Calculated properties

- MgO [Fm-3m], Al on Mg's site next to Ti on Mg's site, charge +1, spin 1, about C2v symmetry, nucleus: Ti with 6 O at 2.14 to 2.17 Å, part of the defect and with the most spin: r2SCAN on HSE06 geometries (remark: transition-metal guests' couplings missed their lab check; the orbital term is left out, and may be large; in a test radical the isotropic part was over 25% off the all-electron value) ⁴⁷Ti anisotropic hyperfine coupling b (A∥ = a + 2b) -5.53 MHz
- monoclinic HfO2 [P21/c], Ti on Hf's site next to interstitial N, charge 0, spin 1/2, about C1 symmetry, nucleus: Ti with 7 O at 1.94 to 2.54 Å and 1 N at 2.04 Å, part of the defect, 2.04 Å from the atom with the most spin: PBEsol on HSE06 geometries (remark: transition-metal guests' couplings missed their lab check; this charge is never the stable one; the orbital term is left out, and may be large) ⁴⁷Ti anisotropic hyperfine coupling b (A∥ = a + 2b) -0.29 MHz
- rutile TiO2 [No. 136], palladium at the titanium position, charge -2, spin 1, about D2h symmetry, nucleus: Ti with 6 O at 1.86 to 2.03 Å, 3.53 Å from the atom with the most spin, mean of 4 alike: DD-PBE0 on HSE06 geometries (remark: hardly checked against measurements for such a metal; the orbital term is left out, and may be large) ⁴⁷Ti anisotropic hyperfine coupling b (A∥ = a + 2b) 0.30 MHz
- 4H-SiC [P63mc], Be on Si's site next to Ti on Si's site, 4H polytype, charge 0, spin 1, on the hexagonal site of Si and the quasi-cubic site of Si, about Cs symmetry, nucleus: Ti with 4 C at 1.99 to 2.06 Å, part of the defect, 4.33 Å from the atom with the most spin: DD-PBE0 on HSE06 geometries (remark: transition-metal guests' couplings missed their lab check; the orbital term is left out, and may be large) ⁴⁷Ti anisotropic hyperfine coupling b (A∥ = a + 2b) -1.89 MHz